(10-10) face of α-quartz SiO2 carrying 7.6 vicinal silanol groups per nm², etch step (*O)SiF3 + HF(g) + NH3(g) → *OH + NH3(g) + SiF4(g) (HF breaking the last Si-O back bond, with NH3 as the proton's relay; once the site has reacted with 2 HF), 1.31 nm² cell; HSE06-D3(BJ)//r2SCAN+rVV10 (remark: r2SCAN+rVV10 missed its lab check on barriers; a higher saddle may lie on the way); transition-state energy (relative to the separated reactants): -0.13 eV; reverse barrier (from the adsorbed products): 0.99 eV
O interstitial near the amorphous Al2O3/amorphous SiO2 interface, 5.5 Å into the amorphous SiO2 from interface 1, bonded to 2 Si at charge +1, bonded to 2 Si at charge -2; HISS (remark: one site in one model; the defect moves or rebonds away from this site; not converged with the cell's size; the same calculation in HSE06 missed its lab check); transition level above valence band of amorphous Al2O3 (+1/0): 1.17 eV
α-GeSe (space group Pnma), Pt_Ge, in the growth that favours it most, with chemical potentials relative to the elements of -1.43 eV for Pt and 0 eV for Ge; r2SCAN+rVV10 with HSE06 band edges (remark: not checked against measurements); formation energy with Fermi level at valence band top (charge 0): 2.26 eV; formation energy with Fermi level at valence band top (charge -1): 3.26 eV; formation energy with Fermi level at valence band top (charge -2): 3.80 eV; formation energy with Fermi level at valence band top (charge -3): 5.08 eV; formation energy with Fermi level in mid gap: 2.26 eV
a-In-Ga-O (cation ratio In:Ga = 1:1), In atom (bonded to 5 O; 2.88 Å from the defect) at interstitial H (charge -1; as H on metal; nearest metals Ga at 1.5 Å, Ga at 2.6 Å, Ga at 2.9 Å, In at 2.9 Å and Ga at 3.0 Å); DFT-r2SCAN (remark: not checked against measurements; a learned potential made the glass; usually not the lowest form at this charge; includes a lasting rearrangement of the glass; without the cell's charged background, about 0.2 eV higher per unit of positive charge; with the core hole its sign may differ); initial-state In 1s binding-energy shift (relative to its element's mean in the defect-free film): 0.06 eV; initial-state In 1s binding-energy shift (relative to the same atom without the defect): 0.02 eV
fcc Ag, vacancy-assisted diffusion of substitutional Mn on Ag sites, path: the lowest for long-range travel; DFT-PBEsol (remark: a rival form or path lies close; this method missed its lab check); migration barrier at a hydrostatic volume change of -1.5%: 0.786 eV; migration barrier at a hydrostatic volume change of +1.5%: 0.717 eV; migration barrier at -2% biaxial strain in the (111) plane in the most favourable orientation: 0.789 eV; migration barrier at +2% biaxial strain in the (111) plane in the most favourable orientation: 0.671 eV; migration barrier at -1% strain under uniaxial stress along [100] in the most favourable orientation: 0.728 eV; migration barrier at +1% strain under uniaxial stress along [100] in the most favourable orientation: 0.696 eV
Mg substituting for Al at the Σ11 (113)[1-10] symmetric tilt grain boundary in L12 Al3Sc, 0.9 solute atoms per nm²; PBEsol + Landauer transport (remark: the same calculation in r2SCAN missed its lab check on pure metals' clean boundaries; may not be converged); specific resistance added to the clean boundary's: -0.020 fΩ m²; specific resistance: 1.70 fΩ m²; mean electron reflection probability: 49.4 %; Landauer conductance per area: 0.2911 ×10¹⁵ S/m²
amorphous Ga-Zn oxide (Ga:Zn = 5:1), O atom (bonded to 4 Ga at 1.89 to 2.04 Å), defect-free, quenched sample 8; DFT-r2SCAN (remark: such values missed their lab check; a learned potential made the glass); quadrupole coupling C_Q of ¹⁷O: 1.64 MHz; field-gradient asymmetry η: 0.59
model 2 of the a-SiO2/a-InGaZnO4 interface with a nearby O vacancy and added N, 2.3 Å into the amorphous InGaZnO4 from interface 1; DFT-HSE06 (remark: one site in one model; this method missed its lab check); isotropic N-14 hyperfine coupling of the atom with the most spin (charge state +4): 31.1 MHz
P substituting for Si at the coincidence interface of Si-terminated CoSi2(111) with bcc Ta(110), substituting on the most compressed Si site, one solute atom per 1.22 nm², matched at 5:8 surface cells, rotated by 24.7°, Ta strained by 0.5% and -1.5%; DFT-r2SCAN (remark: not checked against measurements; an idealized interface, with no sites tried inside the Ta); segregation energy from a substitutional site in bulk CoSi2 (negative if bound): 0.10 eV
free-standing (001) slab of polar orthorhombic (Pca21) Hf0.5Zr0.5O2 with 6 cation layers, polar axis c, Hf and Zr in alternate planes, 1×2 cell, with 1 × (F⁻ added on the positive face and O replaced by F on the negative face) per 53 Å² cell; r2SCAN+rVV10 (remark: not checked against measurements; the k-mesh can miss a band edge); electron affinity (from the bulk band edge, polarization's negative face): 3.25 eV
hexagonal La2O3 (space group P-3m1), C on La's site, charge +1, at a 4-fold site of O, 4-fold site of O and a 4-fold site of O, C1 symmetry, local vibrational mode: the 6th highest of 6, mostly of atoms other than the defect's C; DFT-r2SCAN (remark: its lab check passed, but had no case like this; the structure may be metastable in r2SCAN); harmonic wavenumber: 658 cm-1; harmonic wavenumber (¹³C in place of ¹²C at the defect's C): 656 cm-1
(Ga, Gd)-codoped w-AlN with Ga on 8.33% and Gd on 8.33% of cation sites, stress-free, one quasi-random Al40Ga4Gd4N48 cell, uniform polarization reversal through the layered hexagonal structure; DFT (LDA); spontaneous polarization (half the charge switched along c): 129.5 μC/cm²
gas-phase reaction Al(CH3CH(CH3)O)(CH3)2 + SiH3OH → Al(OSiH3)(CH3)2 + CH3CH(CH3)OH, second reactant: a molecular model of a lone silanol, in its smallest model; surface modeled: silica; ωB97M-V//ωB97X-D3(BJ) (remark: not checked against measurements); Gibbs energy of reaction at 300 °C and 1 bar: -28.7 kJ/mol; Gibbs energy of reaction at 400 °C and 1 bar: -29.3 kJ/mol
amorphous In-Ga-Zn oxide (In:Ga:Zn = 1:3:6), Zn atom (bonded to 5 O; 3.28 Å from the defect) at an O vacancy holding two H (charge 0; as two H on metals; the missing O was bonded to 1 Ga and 3 Zn; nearest metals Ga at 1.6 Å, Zn at 2.1 Å, Zn at 2.2 Å, Zn at 2.7 Å and Zn at 3.4 Å); DFT-r2SCAN (remark: not checked against measurements; a learned potential made the glass; with the core hole its sign may differ); initial-state Zn 1s binding-energy shift (relative to its element's mean in the defect-free film): -0.07 eV; initial-state Zn 1s binding-energy shift (relative to the same atom without the defect): 0.02 eV
bare Ir(111) surface, O atom (bonded to 3 Ir of the surface) of the adsorbed product of the step OH* → O* + H* (earlier: OH is adsorbed alone), coverage 0.98 per nm²; r2SCAN on r2SCAN+rVV10 geometries (remark: the product may have lower forms); Bader charge of O (ground state): -0.77 e; Bader charge of O (with the core hole, counting its charge): -0.62 e; adsorbate's gain of Bader electrons with the core hole (which overstates the charge transfer): 0.85
a free-standing (0001) film of 7 cation layers cut from α (corundum, R-3c) Al2O3, indexed on a 4.8 × 4.8 × 13.0 Å cell, 2×2 cell, bare, doped with 1 In for Al per 78 Å² cell, dopants in the outermost cation layer; PBEsol on r2SCAN+rVV10 geometries (remark: not checked against measurements); solution energy (taking up bixbyite In2O3 and giving off corundum): 0.677 eV per In; change on doping in the vacuum-level step (face near the dopants minus far face): -0.45 eV